{"formula": "Si(111) covered by 1 ML H (one per top Si atom)", "case": "etch step (*Si)3SiH + HF(g) → (*Si)3SiF + H2(g) (HF replacing H), surface area of 1.15 nm² per cell", "xc": "ωB97M-V//r2SCAN+rVV10", "remark": "not checked against measurements", "pre-reaction adsorption energy, negative for a bound state [eV]": -0.11, "ΔE_rxn (separated reactants → separated products) [eV]": -0.94, "reaction energy from the separated reactants to the adsorbed products, before desorption [eV]": -0.98, "desorption energy of the product molecule [eV]": 0.05}